{"compound": "GdTaO4", "space_group": "P2/c", "system": "+2% biaxial strain in the (001) plane, other dimensions held", "method": "PET-OMat-S (machine-learned potential)", "lowest optical phonon at the zone centre (negative if imaginary) [cm⁻¹]": 81.38}
{"compound": "Rb4CdP2", "space_group": "R-3m", "method": "PBEsol", "remark": "without LO-TO splitting", "highest zone-center phonon [cm⁻¹]": 341}